Calculated properties

crystal; space group; case; functional; remark; mean outward shift of the defect site's first shell of neighbours [Å]; largest shift of a host atom [Å]
tetragonal C1 Fe2 Ga2 Y1; P4/mmm; Ga_{Fe}⁰, simulation box of 24 atoms; r2SCAN; -; 0.098; 0.099
tetragonal C1 Co1 Rh1 Y2; P4/mmm; Rh_{Co}⁰, simulation box of 30 atoms; r2SCAN; -; 0.128; 0.128
tetragonal Au4 Sc1 V1; P4/mmm; Va_{Sc}⁰, simulation box of 24 atoms; r2SCAN; -; -0.063; 0.088
tetragonal Ir4 Sn3 Sr2 Zn1; P4̄m2; v_{Ir}⁰ (site 2 of 3), simulation box of 30 atoms; r2SCAN; -; -0.167; 0.182
Sr2FeO3F; I4mm; neutral Sr vacancy (next to 4 F and 5 O), 28-atom cell; HSE06; -; 0.174; 0.281
monoclinic As2 Ga3 In1 N2; Pm; v_{As}⁰ (next to 4 Ga), simulation box of 32 atoms; r2SCAN; -; -0.139; 0.483
hexagonal Mo3 Se8 V1; P6̄m2; Va_{Mo}⁰ (site 2 of 2), simulation box of 36 atoms; r2SCAN+rVV10; -; 0.004; 0.091
orthorhombic Fe4 Ge2 Sc3 Si2; Immm; v_{Sc}⁰ (6-fold site), simulation box of 33 atoms; r2SCAN; not the ground state; -0.065; 0.080
monoclinic Ga2 In2 O8 Sn1; C2/m; Sn_{In}⁰, simulation box of 39 atoms; r2SCAN; -; -0.059; 0.074
trigonal Se1 Te1 Zn2; P3m1; Te_{Se}⁰, simulation box of 36 atoms; HSE06; -; 0.131; 0.145
tetragonal TiTe (titanium monotelluride); I4₁md; v_{Ti}⁰, simulation box of 36 atoms; r2SCAN; -; -0.016; 0.085
hexagonal B2 Ca1 La1 Ni6 Pt2; P6/mmm; v_{B}⁰, simulation box of 36 atoms; r2SCAN; -; -0.006; 0.104